Calculations on HfZr in P-3m1, no. 164 with DFT (PBE) yield a calculated band-gap energy of 0.00 eV.
With DFT-LDA, we obtain for Sc3RuIr2P3 in Amm2, no. 38 (-2% (010) biaxial strain) a near-Fermi-level density of states (DOS, window half-width ≈ 0.2 eV) of 0.519 states/eV per atom, a total energy per atom referenced to zero strain of 14.75 meV per atom and an average of the two in-plane principal stresses (tension taken as positive) of -8.337 GPa.